Computed values

Q: What does r²SCAN give for Ga3PtNi2 (Cmmm, #65)?
A: The energy of formation is -0.49 eV/atom.